At the PET-MAD-S 1.6 (machine-learned potential) level, WTi3Si4 (space group Pmm2) shows a GH of 57.16 GPa and a Hill-averaged Young's modulus of 151.4 GPa.

According to PBEsol, TiSi3O8 (space group P3m1) (P3m1 order with 50% unlike pairs) has a volume per atom of 18.7 Å³/atom.